Formula & Symmetry & Functional & Remark & Mixing enthalpy with respect to P4/mmm NaAgC$_{2}$ and P4/mmm NaAuC$_{2}$ [meV atom⁻¹] \\
\hline
Na$_{3}$Ag$_{2}$AuC$_{6}$ & C2/m & DFT-HSE06 & doubtful: it includes the strain energy of another functional's geometry & -2.076 \\
Na$_{3}$AgAu$_{2}$C$_{6}$ & C2/m & optB86b-vdW & - & -1.957 \\